DFT results

According to DFT (r2SCAN), orthorhombic HfTaMo (Imma, orthorhombic) has a ρ × λ (worst axis) of 12.3 ×10⁻¹⁶ Ω m². According to DFT (r2SCAN), orthorhombic Sr₂LaSi₄ (Immm, orthorhombic) has a ρ × λ (worst axis) of 41.4 ×10⁻¹⁶ Ω m². At the DFT (r2SCAN) level, K3Na2IrO6 (C2/m) shows a ρ × λ (worst axis) of 67.3 ×10⁻¹⁶ Ω m² and a spin polarization of the current of 100 %. According to DFT (r2SCAN), U2SbN2 (I4/mmm) has a ρ × λ (worst axis) of 66.9 ×10⁻¹⁶ Ω m² and a spin polarization of the current of 99 %. According to DFT (r2SCAN), Gd3CuAl3Ge2 (P-62m) has a ρ × λ (worst axis) of 31.5 ×10⁻¹⁶ Ω m². At the DFT (r2SCAN) level, monoclinic Sc₂W₄Ge₃C₃ (C2/c, monoclinic) shows a ρ × λ (worst axis) of 30.0 ×10⁻¹⁶ Ω m². According to DFT (r2SCAN), hexagonal Y₂PdGe₃ (P6/mmm, hexagonal) has a ρ × λ (worst axis) of 24.8 ×10⁻¹⁶ Ω m². According to DFT (r2SCAN), La3Pt8In (R3m) has a ρ × λ (worst axis) of 23.6 ×10⁻¹⁶ Ω m². At the DFT (r2SCAN) level, orthorhombic Sr₂Ag₂Sn₃ (Cmcm, orthorhombic) shows a ρ × λ (worst axis) of 47.6 ×10⁻¹⁶ Ω m². According to DFT (r2SCAN), tetragonal Ni₂IrPt (P4/mmm, tetragonal) has a ρ × λ (worst axis) of 23.8 ×10⁻¹⁶ Ω m². According to r2SCAN+rVV10, tetragonal Ag₂AuSnTe₄ (I4̄2m, tetragonal) has a ρ × λ (worst axis) of 31.6 ×10⁻¹⁶ Ω m². At the DFT (r2SCAN) level, V4Ru5Cu (P4/mmm) shows a ρ × λ (worst axis) of 45.8 ×10⁻¹⁶ Ω m² and a spin polarization of the current of 5 %.